Computed values

Within DFT-LDA, Au_Ru (next to 7 Al, 6 Ru and 1 Ta) in intermetallic TaRu₆Al₅ (space group No. 12) (1 in 18) (remark: doubtful: it includes the strain energy of another functional's geometry) is found to have a substitution energy of -0.15 eV.
Neutral Vac_V in TiV₂MoO₁₀ (titanium vanadium molybdenum oxide) (space group No. 75) (28-atom cell) was studied in r²SCAN (remark: doubtful: the result may have an error that comes from the set-up or the analysis), where its mean outward shift of the defect site's first shell of neighbours equals -0.193 Å.
Y2Pt3CuGa4 (space group P-4m2) was studied in GGA-PBEsol (remark: doubtful: it relaxed to a cell whose proportions differ from the given one's by over 8%), where its density of states within about 0.4 eV of the Fermi level equals 0.527 states/eV per atom.
Within SevenNet-l3i5 (machine-learned potential), Nb4W3Mo2 (space group P-3m1) is found to have an energy of formation of -0.11 eV per atom.
Neutral Zn_Y (next to 2 Se, 3 Te and 1 Zn) in Y₈ZnTe₄Se₃ (space group No. 166) (32-atom cell, from the pure elements) was studied in PET-MAD-S 1.6 (machine-learned potential), where its defect formation energy equals 2.33 eV.
Within rVV10, Pt substituting for Te (next to 3 As) in Ge2As2Te5 (space group P-3m1) (5% Pt) is found to have a calculated widest gap near the Fermi level of 0.251 eV and a calculated gap between filled and empty levels of 0.251 eV.
Within HSE, intermetallic Ca₄Pt₃Ag (space group No. 166) (remark: doubtful: it includes the strain energy of another functional's geometry) is found to have an energy of formation of -0.77 eV per atom.
Within GGA-PBEsol, Cd substituting for In (site 3 of 5) in In5GaP2Sb4 (space group P1) (1 in 10) is found to have a density of states within about 0.4 eV of the Fermi level of 0.182 states/eV per atom.
Within PET-OMat-S (machine-learned potential), TaHf₂S₄Te₂ (space group No. 8) (remark: doubtful: it includes the strain energy of another functional's geometry) is found to have an energy of formation of -1.02 eV per atom.
intermetallic LaZrPd₂ (110) (space group No. 123) (4.7 Å film) was studied in r²SCAN, where its mean distance to the nearest neighbour equals 2.730 Å, its distance between the film's outermost nuclei equals 2.829 Å and its shortest distance between two atoms equals 2.597 Å.
Mn_Al in GaAlNP (space group No. 31) (12.5% Mn) was studied in r²SCAN, where its net spin moment of the cell equals 4 μB and its largest spin moment on one atom equals 3.421 μB.
Within GGA-PBEsol, neutral V_Cu in cubic CuCr₂O₄ (28-atom cell, from the pure elements) is found to have a defect formation energy of 0.54 eV.